Simulation summary

ordered Ge0.5Si0.5N (space group Pna2_1, #33), temperature: 300 by Boltzmann equation in r2SCAN -> mean lattice thermal conductivity in r2SCAN at 300 K 55.0 W/(m K), lattice thermal conductivity in its worst direction at 300 K by the Boltzmann equation in r2SCAN 30.15 W/(m K), ratio of the best direction's lattice thermal conductivity to the worst's at 300 K by the Boltzmann equation in r2SCAN 2.43, mean width of the phonons, as a share of their frequency, at 300 K by the Boltzmann equation in r2SCAN 0.42 %, share of the lattice thermal conductivity that is tunnelling between modes at 300 K by the Boltzmann equation in r2SCAN 0.30 %